Simulation summary

PBEsol run on rock salt AlN with Mg on 12.5% of the cation sites and W on 4.17% of the cation sites, stress-free, one quasi-random Al40Mg6W2N48 cell (remark: the same calculation in r2SCAN+rVV10 missed its lab check) finished: relative energy with respect to the wurtzite phase = 97.8 meV per formula unit
LDA run on Ge-substituted ZnO in the zinc blende structure, 4.17% of cation sites, charge-balanced by empty cation sites (4.17% of cation sites), no applied stress, one SQS realization with cell contents Zn₄₄Ge₂O₄₈ (remark: not checked against measurements) finished: relative energy with respect to the wurtzite phase = 16.3 meV per formula unit
LDA run on layered hexagonal phase of GaN containing magnesium at 25% and germanium at 25% of the cation sites, constrained to stay flat, no applied stress, one SQS realization with cell contents Ga₂₄Mg₁₂Ge₁₂N₄₈ (remark: not checked against measurements) finished: relative energy with respect to the wurtzite phase = 359.3 meV per formula unit
r²SCAN run on zb-AlN:Ga,La with Ga on 8.33% and La on 8.33% of cation sites, no applied stress, one SQS realization with cell contents Al₄₀Ga₄La₄N₄₈ (remark: not checked against measurements) finished: relative energy with respect to the wurtzite phase = 45.2 meV per formula unit
HSE06 on r2SCAN+rVV10 geometries run on layered hexagonal phase of AlN containing lithium at 4.17% and silicon at 8.33% of the cation sites, constrained to stay flat, no applied stress, one SQS realization with cell contents Al₄₂Si₄Li₂N₄₈ (remark: not checked against measurements) finished: relative energy with respect to the wurtzite phase = 223.7 meV per formula unit
r²SCAN run on zinc blende Al0.75Sc0.25N with Ca on 4.17% of the cation sites and Hf on 4.17% of the cation sites, stress-free, one quasi-random Al32Sc12Hf2Ca2N48 cell (remark: not checked against measurements) finished: relative energy with respect to the wurtzite phase = 125.6 meV per formula unit
HSE06 on r2SCAN+rVV10 geometries run on zinc blende AlN with B on 4.17% of the cation sites and Lu on 4.17% of the cation sites, stress-free, one quasi-random Al44B2Lu2N48 cell (remark: not checked against measurements) finished: relative energy with respect to the wurtzite phase = 58.6 meV per formula unit
LDA run on layered hexagonal phase of AlN containing indium at 16.7% and gadolinium at 16.7% of the cation sites, constrained to stay flat, no applied stress, one SQS realization with cell contents Al₃₂In₈Gd₈N₄₈ (remark: not checked against measurements) finished: relative energy with respect to the wurtzite phase = 247.4 meV per formula unit
r²SCAN run on rock salt AlN with As on 2.08% of the anion sites, fully relaxed Al₄₈N₄₇As supercell (remark: the same calculation in r2SCAN+rVV10 missed its lab check) finished: relative energy with respect to the wurtzite phase = 406.9 meV per formula unit
r²SCAN run on rock salt-type AlN:In,La (4.17% In, 4.17% La, relative to all cations), no applied stress, one SQS realization with cell contents Al₄₄In₂La₂N₄₈ (remark: the same calculation in r2SCAN+rVV10 missed its lab check) finished: relative energy with respect to the wurtzite phase = 481.7 meV per formula unit
r²SCAN run on layered hexagonal (held flat) Zn0.67Mg0.33O with Sn on 4.17% of the cation sites and compensating vacancies on 4.17% of the cation sites, stress-free, one quasi-random Zn28Mg16Sn2O48 cell (remark: not checked against measurements) finished: relative energy with respect to the wurtzite phase = 16.8 meV per formula unit
LDA run on zb-AlN:Sr,Si with Sr on 4.17% and Si on 4.17% of cation sites, no applied stress, one SQS realization with cell contents Al₄₄Sr₂Si₂N₄₈ (remark: not checked against measurements) finished: relative energy with respect to the wurtzite phase = 62.5 meV per formula unit
PBEsol run on held-flat layered hexagonal Al₀.₆₇Sc₀.₃₃N with As on the anion site at 4.17% occupancy, no applied stress, one SQS realization with cell contents Al₃₂Sc₁₆N₄₆As₂ (remark: not checked against measurements) finished: relative energy with respect to the wurtzite phase = 107.8 meV per formula unit
PBEsol run on zb-GaN:Li,P with Li on 8.33% and P on 8.33% of cation sites, no applied stress, one SQS realization with cell contents Ga₄₀Li₄P₄N₄₈ (remark: not checked against measurements) finished: relative energy with respect to the wurtzite phase = -60.0 meV per formula unit
LDA run on zb-AlN:Ga,Gd with Ga on 16.7% and Gd on 16.7% of cation sites, no applied stress, one SQS realization with cell contents Al₃₂Ga₈Gd₈N₄₈ (remark: not checked against measurements; sensitive to the k-mesh or electronic state) finished: relative energy with respect to the wurtzite phase = 42.0 meV per formula unit
PBEsol run on calcium-doped zinc blende ZnS, 16.7 at.% on the cation sublattice, no applied stress, one SQS realization with cell contents Zn₄₀Ca₈S₄₈ (remark: not checked against measurements) finished: relative energy with respect to the wurtzite phase = 8.7 meV per formula unit